Simulation summary

With PBEsol, we obtain for the HfN/(AlN)_14/GaN stack (ε = −1%, In in channel plane 4) (remark: planes in order from the GaN) a minimum buckling height of the nitride planes of 0.57 angstrom, a depth of the two-dimensional electron system (2DES) of 7.44 angstrom and a subband splitting ΔE of 1.02 eV.